First-principles data

| formula | case | method | result |
|---|---|---|---|
| gaseous NbI3⁺ | doublet, cation of: niobium triiodide | ωB97X-D3(BJ) | Hirshfeld charge on Nb 0.59 e; Hirshfeld partial charge on each iodine atom 0.14 e; Hirshfeld ρs(Nb) 1.04; Hirshfeld spin population on each I atom -0.01 |
| gaseous Nb(SiH3)Cl4⁺ | doublet, rearranged, cation of: tetrachloro(silyl)niobium | ωB97X-D3(BJ) | Hirshfeld charge on Nb 0.75 e; minimum Hirshfeld charge on a single Cl atom -0.09 e; highest q_Hirshfeld among the Cl atoms 0.05 e; Hirshfeld ρs(Nb) 0.80; lowest Hirshfeld spin population among the chlorine atoms 0.02; max. Hirshfeld spin on any one Cl atom 0.11 |